First-principles data

Calculations on PtCu4 (001) in I4/m, No. 87 (t_film = 7.4 Å) with optB88-vdW (remark: doubtful: the k-mesh, or the interpolation on it, may be too coarse) yield a WF of 4.91 eV.

With r²SCAN, we obtain for AuCuF6 in R-3, No. 148 an a-axis length of 5.263 angstrom, a lattice parameter c of 13.78 angstrom, a ρ of 5.645 g/cc, a mean nearest-neighbour distance of 1.954 angstrom and a shortest nearest-neighbor distance of 1.946 angstrom.